Calculated properties

Q: What does HSE06 on r2SCAN geometries give for Cr_Ga at an a-type edge threading dislocation in hexagonal GaN (gallium nitride) (space group P6_3mc) (Burgers vector 1/3⟨11-20⟩, line along [0001], glide plane (1-100), core structure: 8 ring, one defect per 10.4 Å of line) (remark: the same calculation in r2SCAN missed its lab check in Si; the clean core has a lower form, which was corrected for)?
A: The defect–dislocation binding energy at E_F = E_V + 0.65 eV, positive for attraction is 0.87 eV and the defect–dislocation binding energy at E_F = E_V + 2.84 eV, positive for attraction is 1.78 eV.

Q: What does r2SCAN molecular dynamics give for one impact of a neutral 5 eV H atom on clean (110)-oriented tungsten surface (normal incidence, impact parameter 0.87 Å to a topmost W and 0.84 Å to a second W 2.1 Å below the top, T = 0 K) (remark: not checked against measurements; one trajectory, not a mean; leaves out the loss to the electrons, which may be larger)?
A: The exit angle of the scattered H from the surface normal is 79 deg and the angle between the incident and final velocities of the scattered H is 101 deg.

Q: What does HSE06 ΔSCF on r2SCAN+rVV10 geometries give for a C atom (in C5H3F6O2; bonded to 3 F and C; one of 2 alike) of reacted hexafluoroacetylacetone (enol) (turned into C5H3F6O2 (with H from the slab, on Si)) on Si(110) slab with every first-layer Si singly terminated by H (adsorbate coverage of 0.80 per nm²) (remark: its lab check passed, but had no case like this; other products may be lower)?
A: The C 1s core ionization energy (relative to the vacuum level of the surface with no adsorbate, calibrated using one experimental peak) is 297.21 eV.

Q: What does HSE06 on r2SCAN+rVV10 geometries give for a bilayer of H-MoSeTe (Te-Mo-Se from the bottom) on H-MoSeTe (Se-Mo-Te from the bottom) in AbA BaB stacking (site order: bottom to top, uppercase = anion) (remark: not checked against measurements)?
A: The computed E_g is 1.56 eV.

Task: estimate the r2SCAN result for the complex formed by B substituting for Ga and the Ga vacancy in GaAs (gallium arsenide) (charge -1, Cs symmetry, local vibrational mode: the highest of 3, mainly a stretch of As-B).
Answer: harm. freq. 499 cm-1, vibrational wavenumber in the harmonic approximation using a cell with 64 sites and a single k point 503 cm-1 and harmonic local-mode frequency with boron-10 substituted for the defect's boron-11 atom 522 cm-1

Q: What does optB88-vdW//rev-vdW-DF2 give for H2O2 adsorbed on Ir(111) precovered with 1.9 (Cp) per nm² (1.61 nm² cell) (remark: the same calculation in rev-vdW-DF2 missed its lab check on clean surfaces; the layer has a lower arrangement that the search missed)?
A: The ΔE_ads (negative for stable adsorption) is -0.69 eV.

Q: What does HSE06 give for an interstitial Ru atom in α-alumina (charge 0, spin 1, about S6 symmetry, nucleus: Al with 6 O at 1.85 to 2.01 Å, 2.81 Å from the atom with the most spin, mean of 6 alike) (remark: the ground state is unsure; the isotropic part lacks core polarization)?
A: The ²⁷Al isotropic hyperfine coupling constant is -1.74 MHz and the ²⁷Al anisotropic hyperfine constant b (A∥ = a + 2b) is 0.71 MHz.

Task: estimate the DD-PBE0 on HSE06 geometries result for the complex formed by Sc substituting for Hf and the O vacancy in baddeleyite-type hafnium oxide (charge +2, spin 1/2, on the O site with 3 Hf at a mean 2.08 Å, about C1 symmetry, nucleus: Hf with 7 O at 2.03 to 2.23 Å, 2.19 Å from the atom with the most spin) (remark: the isotropic part lacks core polarization).
Answer: A_iso(¹⁷⁷Hf) -12.1 MHz and ¹⁷⁷Hf dipolar HFC A_dip (A∥ = A_iso + 2A_dip) -0.33 MHz

Task: estimate the r2SCAN result for oxygen interstitial (O_i) in amorphous In-Ga oxide with In:Ga = 1:1 (site whose relaxed q = 0 state is a peroxy group, bonds in Å: first O to Ga 1.90, In 2.18 and In 2.53, second O to In 2.13 and 2.43) (remark: a learned potential made the glass; not checked against measurements, and a related check on crystals missed; a single hole may be bound too weakly; one site in one model; a lower form of another sort isn't counted).
Answer: (0/−) level's depth below the conduction band minimum 0.88 eV, (−/2−) level's depth below the conduction band minimum 1.23 eV, acceptor ionization energy (0/−) 0.59 eV and (−/2−) level relative to the valence band maximum 0.25 eV

Task: estimate the PBEsol ΔSCF on r2SCAN geometries result for the complex formed by Hf substituting for Si and the N vacancy in beta-silicon nitride (charge +3, on the N site with 3 Si at 1.73 Å, atom: N with 2 Si at 1.72 to 1.73 Å and 1 Hf at 1.98 Å, 2.0 Å from the defect) (remark: such values missed their lab check).
Answer: N 1s BE shift referenced to the same crystallographic site in the pristine host 0.83 eV and N 1s XPS chemical shift vs. the mean of all nitrogen sites in the defect-free crystal 0.92 eV

Q: What does r2SCAN on HSE06 geometries give for Co on Mg's site in MgO (space group Fm-3m) (charge -1, spin 1, about Oh symmetry, nucleus: O with 5 Mg at 2.01 to 2.08 Å and 1 Co at 2.21 Å, 2.21 Å from the atom with the most spin, mean of 6 alike) (remark: in a test radical the isotropic part was over 25% off the all-electron value)?
A: The ¹⁷O isotropic hyperfine coupling constant is -16.7 MHz and the anisotropic part b of the ¹⁷O hyperfine interaction (A∥ = a_iso + 2b) is -2.71 MHz.

Task: estimate the DD-PBE0 on HSE06 geometries result for Fe substituting for B in c-boron nitride (charge -1, spin 2, about D2d symmetry, nucleus: N with 4 B at 1.54 to 1.57 Å, 3.99 Å from the atom with the most spin, mean of 8 alike).
Answer: isotropic hyperfine parameter A_iso of ¹⁴N 0.86 MHz, dipolar hyperfine coupling T of ¹⁴N (A∥ = A_iso + 2T) 0.16 MHz, e²Qq/h (¹⁴N) -0.52 MHz and ∫(ρ↑ − ρ↓) dV over the atom's Voronoi cell 0.006 electrons

Task: estimate the HISS result for interstitial C near the interface of SiO2 on 4H-SiC(11-20) (2.5 Å into the amorphous SiO2 from interface 2, bonded to 2 O + 1 Si at charge +2, bonded to 2 O + 1 Si at charge -2) (remark: one site in one model; includes a wider rearrangement of the stack; its rebonding leaves an atom further out short of a bond; the same calculation in HSE06 missed its lab check).
Answer: U_eff (q = -1) 0.64 eV

Task: estimate the r2SCAN on r2SCAN+rVV10 geometries result for a C atom (bonded to 3 H and C) of adsorbed Pt(MeCp)Me3 (with a ligand detached from its metal) on bare AlN(10-10) (coverage 1.08 per nm²) (remark: partly dissociated, with a bond stretched by over 18%).
Answer: C Bader charge (ground state) 0.01 e, Bader charge of C with the core hole (hole charge included) -1.15 e and core-hole-induced increase in the adsorbate's Bader electron count (overestimates CT) 0.16

Q: What does HSE06 on r2SCAN geometries give for a Ga atom (bonded to 4 O at 1.82 to 1.85 Å) in amorphous In-Ga-Zn-O (In:Ga:Zn = 3:2:1) (pristine structure from quench run 5) (remark: such values missed their lab check; a learned potential made the glass)?
A: The ⁷¹Ga C_Q is -7.8 MHz.

Q: What does HISS give for B on Si's site with added H near the interface of pseudomorphic Si0.75Ge0.25 on Si(001) (z = 3.4 Å into Si0.75Ge0.25, with z = 0 at interface 1) (remark: one site in one model; one charge is only metastable; the passivant doesn't stay bonded at the defect; its rebonding leaves an atom further out short of a bond; the same calculation in HSE06 missed its lab check)?
A: The trap energy E_T − E_V for the 0/-1 transition, with respect to the Si0.75Ge0.25 valence band is 1.99 eV.